Calculated properties

SbP₄TaO₁₀ (#7), (010) in-plane biaxial strain of -1.5%
functional: MACE-MPA-0 (machine-learned potential)
volume: 15.0 Å³/atom

Ag6TiCr2F18 (P-3m1)
functional: PBE+U
net magnetic moment: 0.15 μB/atom

MnFe4Pd2Ni3 (P4mm), +2.25% uniaxial strain along [100]
functional: PBE
lattice constant c: 17.68 Å
density: 8.736 g/cm³
mean distance to the nearest neighbour: 2.560 Å
shortest distance from Fe to its first shell of neighbours: 2.509 Å
longest distance from Fe to its first shell of neighbours: 2.706 Å
mean transverse strain: -0.645 %

EuNi2Si (Pnma)
functional: PBE+U
largest spin moment on one atom: 6.690 μB

GeSi₃C₃Sn (#8)
functional: LAK
density of states within about 0.2 eV of the Fermi level: 0.046 states/eV per atom

Ti₆AlSiC₄ (#187), at 2 GPa
functional: PBE
volume: 12.3 Å³/atom

ordered Sn₀.₅Ge₀.₅ (#186), under uniaxial strain of +1.6% in the [11-20] direction, other dimensions fixed
functional: r2SCAN
lowest optical phonon at the zone centre (negative if imaginary): 41.03 cm⁻¹

Cr2PI (Pmn21), +2% uniaxial strain along [001]
functional: PBE
density of states within about 0.2 eV of the Fermi level: 0.667 states/eV per atom
largest spin moment on one atom: 3.088 μB
energy relative to the unstrained cell: 1.400 meV/atom
uniaxial stress, positive in tension: 1.135 GPa